Simulation summary

Formula, Symmetry, Functional, V/N [Å^3/atom]
Li2ScAl, Fm-3m, DFT (PBE), 16.9
Li4ScRhSn2, R3m, DFT (r2SCAN), 17.1